First-principles data

compound, space group, functional, width of the clear window above the lowest plasmon [eV], width of the hyperbolic range of photon energy [eV], chroma C*, lightness L*, redness a*, yellowness b*
rhombohedral Mg₃Hf₅N₈, "R3̄m, #166", DFT (r2SCAN), 1.27, 0.00, 32, 30, 20, -25
TiTa3N4, Pm-3m, DFT (r2SCAN), 0.00, 0.00, 3, 96, -1, 3
Na2TaN2, R-3m, r²SCAN+rVV10, 0.00, 0.50, 13, 52, -6, -11
tetragonal Hg₂PoF₅, "P4₁2₁2, #92", DFT (r2SCAN), 2.43, 1.81, 63, 53, 43, 46
rhombohedral Ba₄PbBi₃O₁₂, "R3̄, #148", r²SCAN+rVV10, 0.80, 0.00, 19, 32, -2, -19
monoclinic LiHf₄Te₈, "C2/m, #12", r²SCAN+rVV10, 0.11, 0.34, 22, 69, 0.00, 22
orthorhombic Sc₂ZrN₃, "Immm, #71", r²SCAN+rVV10, 0.61, 0.00, 60, 38, 56, -19
Ge4Mo3N9, P63/mmc, DFT (r2SCAN), 0.06, 0.33, 2, 65, -2, 0.0
orthorhombic Cu₂SCl, "Pmn2₁, #31", DFT (r2SCAN), 0.09, 0.00, 11, 34, 0.00, 11
CaZr2N3, P-3m1, DFT (r2SCAN), 0.00, 0.24, 24, 43, 16, -18
cubic ScZr₆N₈, "Fm3̄m, #225", DFT (r2SCAN), 0.00, 0.00, 27, 44, 21, -17
Ho3AsSeS, Imm2, r²SCAN+rVV10, 0.03, 0.00, 40, 46, 40, -4
NaAl4W3Re4O27, Pc, DFT (r2SCAN), 1.29, 0.26, 49, 25, 45, -20
tetragonal Ba₂SnSbO₆, "P4/mmm, #123", r²SCAN+rVV10, 2.62, 1.40, 15, 48, -13, 7
tetragonal SrLaO₂, "I4₁/amd, #141", DFT (r2SCAN), 0.07, 0.00, 57, 64, 40, 41
cubic SrCuO₃, "Pm3̄m, #221", DFT (r2SCAN), 3.57, 0.00, 1, 83, 0.00, 1